Computed values

RbCr₂O₄ (P2₁/m)
functional: GGA-PBE
calculated bandgap energy: 0.00 eV

NbMnH₇ (C2/c)
functional: r²SCAN
calculated bandgap energy: 0.51 eV

Na₂LaYS₄ (R-3m)
functional: r²SCAN+rVV10
calculated bandgap energy: 2.65 eV

Ba₂PbCeO₆ (I4/m)
functional: HSE
calculated bandgap energy: 3.74 eV